[PBEsol] ZnMnSe2(10-10) slab (P-3m1), film thickness 9.8 Å: average nearest-neighbor distance ⟨dNN⟩ = 2.604 Å, slab thickness between the outermost nuclei = 8.724 Å, minimum nearest-neighbour distance = 2.580 Å
[r2SCAN+D3(BJ)] In4TeSeS2 (Pm), sheet, 2 layers: average nearest-neighbor distance ⟨dNN⟩ = 2.584 Å, height difference Δz between the highest and lowest atoms = 14.23 Å, average spacing between adjacent layers = 8.605 Å
[PBE] α-MnTe(11-20) slab, film thickness 8.4 Å (remark: not the ground state): average nearest-neighbor distance ⟨dNN⟩ = 2.768 Å, slab thickness between the outermost nuclei = 6.973 Å, minimum nearest-neighbour distance = 2.739 Å
[PBEsol] CuNiCo(100) slab (Imm2), film thickness 6.2 Å: average nearest-neighbor distance ⟨dNN⟩ = 2.368 Å, slab thickness between the outermost nuclei = 4.929 Å, minimum nearest-neighbour distance = 2.282 Å
[PBEsol] Rh(311) slab, film thickness 9.1 Å: average nearest-neighbor distance ⟨dNN⟩ = 2.597 Å, slab thickness between the outermost nuclei = 7.672 Å, minimum nearest-neighbour distance = 2.586 Å
[PBEsol] ordered Cs0.5Rb0.5CuO2(010) slab (Amm2), film thickness 10.2 Å: average nearest-neighbor distance ⟨dNN⟩ = 2.061 Å, slab thickness between the outermost nuclei = 8.020 Å, minimum nearest-neighbour distance = 1.822 Å
[PBE] ordered PdGe0.5Si0.5(100) slab (Pmn21), film thickness 3.5 Å: average nearest-neighbor distance ⟨dNN⟩ = 2.359 Å, slab thickness between the outermost nuclei = 2.674 Å, minimum nearest-neighbour distance = 2.307 Å
[PBEsol] CaF2-type Al2Pt(111) slab, film thickness 10.2 Å: average nearest-neighbor distance ⟨dNN⟩ = 2.515 Å, slab thickness between the outermost nuclei = 7.999 Å, minimum nearest-neighbour distance = 2.492 Å
[PBEsol] InGaNSb (P3m1), (11-20) surface, 7.7 Å film: average nearest-neighbor distance ⟨dNN⟩ = 2.133 Å, slab thickness between the outermost nuclei = 7.319 Å, minimum nearest-neighbour distance = 1.853 Å
[PBEsol] Ag, thin film exposing the (0001) face, thickness of about 12 Å, with substitution of the outermost Ag by Al: average nearest-neighbor distance ⟨dNN⟩ = 2.816 Å, height difference Δz between the highest and lowest atoms = 9.288 Å, nearest-neighbour distance from a substitution site to the rest of the slab = 2.802 Å
[PBE+D3(BJ)] MoW2S5Se (Cm), two-dimensional crystal, thickness of 2 layers: average nearest-neighbor distance ⟨dNN⟩ = 2.418 Å, height difference Δz between the highest and lowest atoms = 9.439 Å, average spacing between adjacent layers = 6.117 Å
[r2SCAN+D3(BJ)] Sn2SSe3 (P21/m), sheet, 1 layer: average nearest-neighbor distance ⟨dNN⟩ = 2.641 Å, height difference Δz between the highest and lowest atoms = 3.327 Å, unit-cell parameter a = 3.788 Å, b lattice parameter = 13.06 Å
[PBEsol] GeSe2(110) slab (Pa-3), film thickness 4.8 Å: average nearest-neighbor distance ⟨dNN⟩ = 2.407 Å, slab thickness between the outermost nuclei = 4.125 Å, minimum nearest-neighbour distance = 2.359 Å
[PBEsol] Zr, (10-10) film, about 11 Å thick, with Ti for the outermost Zr: average nearest-neighbor distance ⟨dNN⟩ = 3.002 Å, height difference Δz between the highest and lowest atoms = 8.563 Å, nearest-neighbour distance from a substitution site to the rest of the slab = 2.899 Å
[PBEsol] Ca, thin film exposing the (110) face, thickness of about 14 Å, with substitution of the outermost Ca by Mg: average nearest-neighbor distance ⟨dNN⟩ = 3.431 Å, height difference Δz between the highest and lowest atoms = 10.31 Å, nearest-neighbour distance from a substitution site to the rest of the slab = 3.267 Å
[PBEsol] Cd2SrAs2(10-11) slab (P-3m1), film thickness 3.4 Å: average nearest-neighbor distance ⟨dNN⟩ = 2.739 Å, slab thickness between the outermost nuclei = 1.395 Å, minimum nearest-neighbour distance = 2.646 Å